| crystal | symmetry | system | method | remark | result |
|---|---|---|---|---|---|
| Al₂Y₃ | P4₂/mnm, #136 | +2.4% uniaxial strain parallel to [001] | SevenNet-l3i5 (machine-learned potential) | doubtful: this method may have relaxed the cell to another structure than the given one | energy relative to the unstrained cell -0.603 meV/atom; uniaxial stress, positive in tension -0.989 GPa |
| Zr3TiNb2N6 | Pm | +1% uniaxial strain along [100] | PET-OMAD-S (machine-learned potential) | - | energy relative to the unstrained cell 0.925 meV/atom; uniaxial stress, positive in tension 2.687 GPa |
| β-AlCuO₂ | - | +2% isotropic strain within the (010) plane | DFT (PBEsol) | - | energy relative to the unstrained cell 4.090 meV/atom; mean in-plane stress, positive in tension 3.200 GPa |
| rutile GeO₂ | P4₂/mnm, #136 | -2% isotropic strain within the (001) plane | DFT (PBEsol) | doubtful | energy relative to the unstrained cell 10.10 meV/atom |
| rhombohedral Al₄C₃ | - | +1.5% isotropic strain within the (0001) plane | DFT (PBEsol) | - | energy relative to the unstrained cell 6.680 meV/atom; mean in-plane stress, positive in tension 6.064 GPa |
| ordered Sn₀.₅Ge₀.₅Te | Cm, #8 | sheared by +1.2% between the [001] and [010] axes | PW91 | - | energy relative to the unstrained cell 0.425 meV/atom; shear stress 0.370 GPa |
| orthorhombic tridymite (SiO2) | C2221 | -1.2% biaxial strain in the (001) plane | PET-MAD-S 1.6 (machine-learned potential) | - | energy relative to the unstrained cell 1.346 meV/atom; mean in-plane stress, positive in tension -1.035 GPa |
| ordered W₀.₅Mo₀.₅ | Cmme, #67 | -1.5% isotropic strain within the (001) plane | EAM (force field) | - | energy relative to the unstrained cell 11.86 meV/atom; mean in-plane stress, positive in tension -8.249 GPa |
| SnO | - | 2D form, in-plane strain: +2%, biaxial | DFT-LDA | - | energy relative to the unstrained cell 7.196 meV/atom; mean in-plane stress, positive in tension 1.561 N/m |
| KMoS2 | P-1 | -2% uniaxial strain along [100] | DFT (PBE) | - | energy relative to the unstrained cell 3.295 meV/atom; uniaxial stress, positive in tension -2.678 GPa |
| MgSiNSb | P3m1, #156 | +2% axial strain along [0001] at fixed cross-section | revPBE | - | energy relative to the unstrained cell 2.330 meV/atom; uniaxial stress, positive in tension 1.707 GPa |
| NaBaCeAsO6 | F-43m | -3% biaxial strain in the (001) plane | PET-OMat-S (machine-learned potential) | - | energy relative to the unstrained cell 24.42 meV/atom; mean in-plane stress, positive in tension -9.955 GPa |
| Sn | Ia3̄, #206 | +1% uniaxial strain parallel to [001] | GFN1-xTB (tight binding) | - | energy relative to the unstrained cell 0.285 meV/atom; uniaxial stress, positive in tension 0.313 GPa |
| Cr₃Nb₂Hf₃N₈ | Pm, #6 | +4.5% biaxial strain in (100), no Poisson relaxation | CHGNet 0.3.0 (machine-learned potential) | - | energy relative to the unstrained cell 46.33 meV/atom; mean in-plane stress, positive in tension 14.78 GPa |
| Pt₂SnS₃Se₃ | P3m1, #156 | +1.5% axial strain along [112̄0] at fixed cross-section | PET-OMat-S+D3(BJ) (machine-learned potential) | doubtful: it relaxed to a cell whose proportions differ from the given one's by over 8% | energy relative to the unstrained cell 2.255 meV/atom; uniaxial stress, positive in tension 2.365 GPa |
| Ta₂ScYO₈ | P2, #3 | +0.8% isotropic strain within the (001) plane | SevenNet-l3i5 (machine-learned potential) | - | energy relative to the unstrained cell 1.225 meV/atom; mean in-plane stress, positive in tension 1.926 GPa |
| SnSi₂O₆ | C2, #5 | -1% uniaxial strain parallel to [100] | rigid-ion Morse (force field) | doubtful: it relaxed to a cell whose proportions differ from the given one's by over 8% | energy relative to the unstrained cell 0.212 meV/atom; uniaxial stress, positive in tension -0.408 GPa |
| ordered CoGe₀.₂₅Si₀.₇₅ | R3, #146 | +0.5% uniaxial strain parallel to [0001] | DFT-LDA | - | energy relative to the unstrained cell 0.251 meV/atom; uniaxial stress, positive in tension 1.533 GPa |
| Ga₃In₄P₆As | Cm, #8 | sheared by +1.12% between the [010] and [100] axes | DFT (r2SCAN) | - | energy relative to the unstrained cell 0.479 meV/atom; shear stress 0.579 GPa |
| AlGaYN₃ | Cm, #8 | +3% uniaxial strain parallel to [100] | DFT (PBE) | - | energy relative to the unstrained cell 5.811 meV/atom; uniaxial stress, positive in tension 4.919 GPa |
| Mg2SSe | P-4m2 | +1.2% biaxial strain in the (001) plane | DFT-LDA | - | energy relative to the unstrained cell 0.809 meV/atom; mean in-plane stress, positive in tension 0.504 GPa |
| W6Ag | Fmmm | +1.6% biaxial strain in the (100) plane, other dimensions held | EAM (force field) | - | energy relative to the unstrained cell 14.53 meV/atom; mean in-plane stress, positive in tension 8.626 GPa |
| B2 AgMg | - | +3% uniaxial strain parallel to [110] | PET-OMAD-S (machine-learned potential) | - | energy relative to the unstrained cell 3.352 meV/atom; uniaxial stress, positive in tension 2.128 GPa |
| KCuH3 | I4/mcm | +3% biaxial strain in the (001) plane | DFT (PBEsol) | - | energy relative to the unstrained cell 2.258 meV/atom; mean in-plane stress, positive in tension 1.359 GPa |